Computed values

[r2SCAN+rVV10] B0.46Si0.31Zr0.23O1.77 glass (remark: a learned potential made the glass; this method failed its lab check; its conductivities tend to be low): kAF (T = 300 K) = 0.639 W m⁻¹ K⁻¹, thermal diffusivity D at room temperature = 0.340 mm²/s